Simulation summary

CoLa2 [#12]
functional: r2SCAN+rVV10
C_abs/V of a small sphere in water (400–700 nm): 13 μm²/μm³
C_abs/V of a small sphere in water (700–1350 nm): 4.4 μm²/μm³

B6TiW4 [#65]
functional: DFT-r2SCAN
C_abs/V of a small sphere in water (400–700 nm): 16 μm²/μm³
C_abs/V of a small sphere in water (700–1350 nm): 3.5 μm²/μm³

Bi2CaGa [#129]
functional: r2SCAN+rVV10
C_abs/V of a small sphere in water (400–700 nm): 10 μm²/μm³
C_abs/V of a small sphere in water (700–1350 nm): 4.4 μm²/μm³

Ir2NiZn8 [#71]
functional: DFT-r2SCAN
C_abs/V of a small sphere in water (400–700 nm): 17 μm²/μm³
C_abs/V of a small sphere in water (700–1350 nm): 4.9 μm²/μm³

PdSnTe [#29]
functional: DFT-r2SCAN
C_abs/V of a small sphere in water (400–700 nm): 11 μm²/μm³
C_abs/V of a small sphere in water (700–1350 nm): 2.7 μm²/μm³

Au2LaZn [#63]
functional: DFT-r2SCAN
C_abs/V of a small sphere in water (400–700 nm): 30 μm²/μm³
C_abs/V of a small sphere in water (700–1350 nm): 4.5 μm²/μm³

ScTi3Rh12 [P4/mmm]
functional: DFT-r2SCAN
C_abs/V of a small sphere in water (400–700 nm): 8.1 μm²/μm³
C_abs/V of a small sphere in water (700–1350 nm): 2.9 μm²/μm³

In4Y3Zn2 [#12]
functional: DFT-r2SCAN
C_abs/V of a small sphere in water (400–700 nm): 14 μm²/μm³
C_abs/V of a small sphere in water (700–1350 nm): 6.1 μm²/μm³

Bi4Ni2Pd [#12]
functional: DFT-r2SCAN
C_abs/V of a small sphere in water (400–700 nm): 15 μm²/μm³
C_abs/V of a small sphere in water (700–1350 nm): 3.8 μm²/μm³

AsCuSiTi [#129]
functional: DFT-r2SCAN
C_abs/V of a small sphere in water (400–700 nm): 11 μm²/μm³
C_abs/V of a small sphere in water (700–1350 nm): 4.3 μm²/μm³

AgAlCuMg [#216]
functional: DFT-r2SCAN
C_abs/V of a small sphere in water (400–700 nm): 8.6 μm²/μm³
C_abs/V of a small sphere in water (700–1350 nm): 7.1 μm²/μm³

Mg4In3 [Immm]
functional: DFT-r2SCAN
C_abs/V of a small sphere in water (400–700 nm): 5.4 μm²/μm³
C_abs/V of a small sphere in water (700–1350 nm): 2.2 μm²/μm³

HfOsSi [#189]
functional: DFT-r2SCAN
C_abs/V of a small sphere in water (400–700 nm): 10 μm²/μm³
C_abs/V of a small sphere in water (700–1350 nm): 6.0 μm²/μm³

Bi3Sb2TeY6 [#12]
functional: r2SCAN+rVV10
C_abs/V of a small sphere in water (400–700 nm): 11 μm²/μm³
C_abs/V of a small sphere in water (700–1350 nm): 4.0 μm²/μm³

AgAuHfMg [#216]
functional: DFT-r2SCAN
C_abs/V of a small sphere in water (400–700 nm): 24 μm²/μm³
C_abs/V of a small sphere in water (700–1350 nm): 6.0 μm²/μm³

Ag2Ba3 [#139]
functional: r2SCAN+rVV10
C_abs/V of a small sphere in water (400–700 nm): 27 μm²/μm³
C_abs/V of a small sphere in water (700–1350 nm): 12 μm²/μm³